Computed values

Task: estimate the PBEsol on HSE06 geometries result for a Va_Si-F_O pair in α-quartz SiO2 (charge 0, spin 1/2, about C1 symmetry, nucleus: O with 2 Si at 1.61 to 1.62 Å, 2.52 Å from the atom with the most spin).
Answer: isotropic ¹⁷O hyperfine coupling a 0.45 MHz, axial ¹⁷O hyperfine coupling b (A∥ = a + 2b) -14.7 MHz, quadrupole coupling eQVzz/h of ¹⁷O -4.57 MHz and net spin on the atom (in its Voronoi cell) 0.085 electrons

Q: What does optB88-vdW//rev-vdW-DF2 give for the reaction SiHF3* → SiF3* + H* on Si-terminated hexagonal MoSi2(10-11) (remark: not checked against measurements)?
A: The reaction energy (each species adsorbed separately) is -0.63 eV.

Task: estimate the r²SCAN+rVV10 result for a substrate-free ZrO2 film with a thickness of 12 cation layers, cut parallel to the (101) plane of the polar Pca21 crystal (polar c axis, OH⁻ groups added to the positive face and H⁺ ions to the negative face, 1 of each per 37 Å² surface cell) (remark: not checked against measurements).
Answer: polar displacement in the film's middle as a share of the bulk's (along the bulk's direction) 106 %, polar displacement of the cations relative to the anions in the film's middle (in-plane magnitude) 0.210 Å and polar displacement of the cations relative to the anions in the film's middle (toward the positive face) 0.224 Å

Q: What does transition-state theory with Eckart tunneling on ωB97M-V//ωB97X-D3(BJ) give for the gas-phase ligand-exchange reaction IrH(CO)4 + Al(CH3)3 → Ir(CH3)(CO)4 + AlH(CH3)2 (remark: not checked against measurements)?
A: The log10 of the rate constant in cm³ molecule⁻¹ s⁻¹ (100 °C, high-pressure limit) is -40.9, the log10 of the rate constant in cm³ molecule⁻¹ s⁻¹ (200 °C, high-pressure limit) is -35.4, the log10 of the rate constant in cm³ molecule⁻¹ s⁻¹ (300 °C, high-pressure limit) is -31.8 and the log10 of the rate constant in cm³ molecule⁻¹ s⁻¹ (400 °C, high-pressure limit) is -29.2.

Q: What does DD-RSH-CAM + a hydrogenic model with r²SCAN's band mass give for As_Sr in tausonite (SrTiO3)?
A: The transition level above valence band (+1/0) is 4.27 eV and the transition level below conduction band (+1/0) is 0.00 eV.

Q: What does detailed balance with unit sticking on rev-vdW-DF2 give for SiHI3 on MnP-type RhSi(011), Si-terminated, in the b < a < c axis setting (remark: this method missed its lab check on binding energies; some starts fell apart, so it may be short-lived)?
A: The log10 of the desorption rate constant in s⁻¹ (200 °C) is 8.5, the log10 of the desorption rate constant in s⁻¹ (300 °C) is 9.9 and the log10 of the desorption rate constant in s⁻¹ (400 °C) is 10.9.

Task: estimate the rev-vdW-DF2 result for adsorbed cyclo[CH(SiI2)CHCHCHCH] on the Ni-terminated δ-Ni2Si(100) surface (axes b < a < c).
Answer: longest C-C bond length within the adsorbate 1.52 Å

Task: estimate the HSE06-D3(BJ)//r²SCAN+rVV10 result for the reaction B(C2H5)3(g) → B(C2H5)2* + C2H5* (dissociative adsorption; B(C2H5)2 goes to the N atom and C2H5 to the Ga atom) at two bonded surface atoms (bare Ga and bare N) on clean GaN(10-10) (1.32 nm² cell) (remark: not checked against measurements).
Answer: adsorption energy before reaction (negative if bound) -1.78 eV and reaction energy (from the separated reactants to the product) -2.90 eV

Task: estimate the DFT-r2SCAN result for Cu (fcc) sigma-9 (114)[1-10] symmetric tilt boundary containing Ag (lowest-energy site, one solute atom per 1.08 nm²).
Answer: shortest Ag-Cu distance from the solute 2.60 Å, Bader charge of the Ag solute -0.11 e and Voronoi volume of the Ag solute 13.6 Å³

Q: What does transition-state theory on r²SCAN+rVV10 give for the reaction [C2F3O2]* + Hf(NMe2)4 → NMe2* + [C2F3O2]Hf(NMe2)3 (Hf(NMe2)4 = tetrakis(dimethylamido)hafnium) at a full inhibitor layer of CF3COOH (bound by CF3COOH + NH2* → C2O2F3* + NH3; 3.4 per nm²), less one molecule per cell, on amorphous Si3N4 surface with 4.3 NH2 nm⁻² and 4.3 NH nm⁻² (surface cell area 1.16 nm², p = 10 Pa) (remark: not checked against measurements; an unconfirmed saddle; its edge-sharing tetrahedra may be unusually reactive; one patch of a glass that a learned potential made; the slab has a lower form; with estimated vibrations)?
A: The log10 of the prefactor of the reaction from the adsorbed state in s⁻¹ (250 °C) is 9.4 and the log10 of the rate constant of the reaction from the adsorbed state in s⁻¹ (250 °C) is -10.6.

Q: What does HSE06 on r²SCAN+rVV10 geometries give for O-deficient, Sc-doped monoclinic HfO2 (P21/c), 6.25% of cation sites holding Sc and 1.56% of O sites empty for charge neutrality (εxx = εyy = +1% referred to the polar phase's (001) plane, this phase's own lowest-energy orientation, one SQS realization, Hf30Sc2O63) (remark: not checked against measurements)?
A: The computed band gap (counting any defect levels) is 5.26 eV.

Q: What does transition-state theory on rev-vdW-DF2//r²SCAN+rVV10 give for the reaction [C2H5O]* + MoOCl4 → Cl* + [C2H5O]MoOCl3 at a full inhibitor layer of ethanol (bound by EtOH + OH* → C2H5O* + H2O; 5.4 per nm²) on OH-terminated amorphous Al2O3 (7.2 OH nm⁻²) (surface cell area 1.11 nm², p = 10 Pa) (remark: not checked against measurements; from a constrained structure, not a true saddle; one patch of a glass that a learned potential made; the slab has a lower form; with estimated vibrations)?
A: The log10 of the net rate per site in s⁻¹, ignoring competing reactions (250 °C) is -0.3, the log10 of the net rate per site in s⁻¹, ignoring competing reactions (400 °C) is -0.3 and the log10 of the net rate per site in s⁻¹, ignoring competing reactions (550 °C) is -0.2.

Q: What does DFT-r2SCAN give for wurtzite AlN with 8.33% Mg and 8.33% Zr on the cation sublattice ((0001)-oriented film at -3% biaxial strain, single Al40Mg4Zr4N48 special quasirandom structure) (remark: not checked against measurements)?
A: The longitudinal sound speed along c at open circuit is 10.50 km/s.

Task: estimate the DD-PBE0 result for O-vacancy defect in an a-Ga-Zn-O film composition of Ga:Zn = 1:1 (atomic) (realization no. 1 of the 162-atom cell, electron chemical potential at the CBM, atomic reference ½O2) (remark: a learned potential made the glass; not checked against measurements).
Answer: lowest formation energy plus long-range migration barrier (charge +2) 5.88 eV

Task: estimate the DFT-r2SCAN result for Cl segregated at the Σ9 (221)[1-10] symmetric tilt grain boundary in bcc Mo (0.89 nm² per solute atom) (remark: only its sign was checked against measurements).
Answer: Rice-Wang change in the work of separation per solute atom (negative if embrittling) (solute at its most stable site on either fracture surface) -4.25 eV and change in the work of separation per area (solute at its most stable site on either fracture surface) -0.76 J/m²

Q: What does DFT-HSE06 give for TiRh3 in #221 (r²SCAN geometry)?
A: The ballistic conductance per area (across the (001) plane) is 0.935 ×10¹⁵ S/m², the ballistic conductance per area (across the (110) plane) is 0.943 ×10¹⁵ S/m² and the ballistic conductance per area (across the (111) plane) is 0.980 ×10¹⁵ S/m².